| Crystal | Symmetry | System | Functional | B0 [GPa] |
|---|---|---|---|---|
| MgSc2Ru | P4/mmm | - | HSE12s | 74 |
| Mg2Ga2S2Se3 | P-3m1 | - | r2SCAN+D3(BJ) | 38 |
| SrPdAl3 | I4mm | - | HSE06 hybrid DFT | 71 |
| TaV2Ge6 | C222, orthorhombic | - | MACE-MPA-0 (machine-learned potential) | 170 |
| GaBAs2 | R3m, rhombohedral | - | r2SCAN meta-GGA | 94 |
| Zr6SiAs2 | P-62m, hexagonal | in the unit cell of Zr6SiSb2 | PET-OMAD-S (machine-learned potential) | 86 |
| AlYAg2 | Fm-3m | - | PET-OMAD-S (machine-learned potential) | 87 |
| Nb2WTa5 | Imm2 | - | MACE-MPA-0 (machine-learned potential) | 212 |
| MgNi2AgSc4 | R-3m, rhombohedral | - | PET-OMat-S (machine-learned potential) | 78 |
| TiSeO | P31, trigonal | - | PET-MAD-S 1.6 (machine-learned potential) | 14 |
| AuNiZrSi2 | I-4m2, tetragonal | - | r2SCAN meta-GGA | 168 |
| AgRbF6 | R-3, rhombohedral | - | PET-MAD-S 1.6+D3(BJ) (machine-learned potential) | 24 |